{"compound": "Al5 Ba1", "space_group": "P6/mmm, no. 191", "system": "cell parameters taken from BaGa₅", "method": "GGA-PBEsol", "density of states N(E) averaged over approximately E_F ± 0.2 eV [states/eV per atom]": 0.447, "intraband plasma frequency ω_p (isotropic average) [eV]": 5.856, "ab-plane unscreened plasma frequency [eV]": 6.737, "c-axis Drude plasma frequency [eV]": 3.476, "orientationally averaged ρλ figure of merit [10⁻¹⁶ Ω m²]": 12.38, "ρ_0λ within the basal plane [10⁻¹⁶ Ω m²]": 9.838}
{"compound": "Ag4 Sb1 Sn1", "space_group": "P4/mmm, no. 123", "system": "under biaxial strain of +1.5% in the (110) plane", "method": "HSE", "density of states N(E) averaged over approximately E_F ± 0.2 eV [states/eV per atom]": 0.347}